{"compound": "cubic Zn6TiO8", "space_group": "No. 225", "system": "-1.5% uniaxial strain parallel to [111]", "method": "r2SCAN+D3(BJ)-ATM", "mean electronic relative permittivity": 4.699, "long-wavelength refractive index (mean over directions)": 2.168, "birefringence (extraordinary less ordinary index)": -0.016}
{"compound": "rhombohedral Ga5P2As2Sb", "space_group": "No. 160", "system": "under 3 GPa pressure", "method": "HSE06", "volume [Å³/atom]": 22.2}